Calculated properties

Task: estimate the r2SCAN result for the (111) surface of La2Au3Ge (Fmmm).
Answer: surface energy σ 0.86 J/m²

Task: estimate the r2SCAN result for the tetragonal Tl2HgSnTe4 (321) surface (#121).
Answer: surface energy σ 0.24 J/m²